DFT results

InGaZnO4 (amorphous), O atom (bonded to 1 In, 1 Ga and 1 Zn; to 1 In, 1 Ga and 2 Zn without the defect; 3.12 Å from the defect) at an O vacancy holding one H (charge +1; as H on metal; the missing O was bonded to 2 In and 1 Zn; nearest metals In at 2.1 Å, In at 2.1 Å, Zn at 2.3 Å, Ga at 2.9 Å and Zn at 3.1 Å) by HSE06 on r2SCAN geometries (remark: such values missed their lab check; a learned potential made the glass; the structure isn't a minimum in HSE06) => NQCC C_Q for ¹⁷O -3.28 MHz